Crystal & Case & Method & Remark & Initial-state Ga 1s core-level shift (CLS) from the mean Ga binding energy in the defect-free film [eV] & Initial-state Ga 1s core-level shift (CLS) from the same atom's binding energy in the pristine structure [eV] \\
\hline
amorphous Ga-Zn mixed oxide with a molar Ga-to-Zn ratio of 5:1 & Ga atom (bonded to 4 O; 3.05 Å from the defect) at interstitial H (charge -1; as a hydroxyl; nearest metals Zn at 2.5 Å, Ga at 2.5 Å, Zn at 2.6 Å, Ga at 2.8 Å and Ga at 3.0 Å) & r2SCAN & not checked against measurements; a learned potential made the glass; metals trap two of the electrons; without the cell's charged background, about 0.2 eV higher per unit of positive charge; with the core hole its sign may differ & -0.21 & 0.06 \\
amorphous Ga-Zn mixed oxide with a molar Ga-to-Zn ratio of 2:1 & Ga atom (bonded to 5 O; 3.04 Å from the defect) at interstitial H (charge -1; as a hydroxyl; nearest metals Ga at 2.4 Å, Zn at 2.7 Å, Ga at 2.8 Å, Ga at 3.0 Å and Ga at 3.0 Å) & r2SCAN & not checked against measurements; a learned potential made the glass; metals trap two of the electrons; without the cell's charged background, about 0.2 eV higher per unit of positive charge; with the core hole its sign may differ & -0.03 & -0.01 \\